SiF₄ (silicon tetrafluoride) (I4̄3m, #217)
functional: diffusion Monte Carlo on cohesion (with LDA's fixed nodes)
cohesive energy by diffusion Monte Carlo: 5.08 eV per atom

fluorite cadmium fluoride
functional: diffusion Monte Carlo on cohesion (with LDA's fixed nodes)
cohesive energy by diffusion Monte Carlo: 3.45 eV per atom
experimental value: cohesive energy = 3.32 eV per atom (heats of formation)

SrBr₂ (strontium bromide) (P4₂/mnm, #136)
functional: diffusion Monte Carlo on cohesion (with LDA's fixed nodes)
cohesive energy by diffusion Monte Carlo: 3.94 eV per atom
experimental value: SrBr2 (P4/n): cohesive energy = 263.6 kcal/mol

CaCl2 (P42/mnm)
functional: diffusion Monte Carlo on cohesion (with LDA's fixed nodes)
cohesive energy by diffusion Monte Carlo: 4.32 eV per atom
experimental value: CaCl2 (Pnnm): cohesive energy = 290.7 kcal/mol

strontiofluorite (strontium fluoride)
functional: diffusion Monte Carlo on cohesion (with LDA's fixed nodes)
cohesive energy by diffusion Monte Carlo: 5.38 eV per atom
experimental value: cohesive energy = 367.1 kcal/mol

CaF₂ (calcium fluoride) (I4₁/amd, #141)
functional: diffusion Monte Carlo on cohesion (with LDA's fixed nodes)
cohesive energy by diffusion Monte Carlo: 5.37 eV per atom
experimental value: CaF2 (Fm-3m): cohesive energy = 1548 kJ/mol (298 K, enthalpy of atomization at 25 C)

Sc₂O₃ (scandium oxide) (R3̄c, #167)
functional: diffusion Monte Carlo on cohesion (with LDA's fixed nodes)
cohesive energy by diffusion Monte Carlo: 7.02 eV per atom
experimental value: Sc2O3 (Ia-3): cohesive energy = 7.07 eV per atom (heats of formation)

Sc₂S₃ (scandium(III) sulfide) (Fddd, #70)
functional: diffusion Monte Carlo on cohesion (with LDA's fixed nodes)
cohesive energy by diffusion Monte Carlo: 5.38 eV per atom
experimental value: cohesive energy = 5.71 eV per atom (heats of formation)

sinhalite (MgAlBO₄)
functional: diffusion Monte Carlo on cohesion (with LDA's fixed nodes)
cohesive energy by diffusion Monte Carlo: 6.26 eV per atom

calcite-type aluminum orthoborate
functional: diffusion Monte Carlo on cohesion (with LDA's fixed nodes)
cohesive energy by diffusion Monte Carlo: 6.61 eV per atom

BaMg2P2 (P-3m1)
functional: diffusion Monte Carlo on cohesion (with LDA's fixed nodes)
cohesive energy by diffusion Monte Carlo: 3.45 eV per atom

MgB₄ (magnesium tetraboride) (Pnma, #62)
functional: diffusion Monte Carlo on cohesion (with LDA's fixed nodes)
cohesive energy by diffusion Monte Carlo: 5.29 eV per atom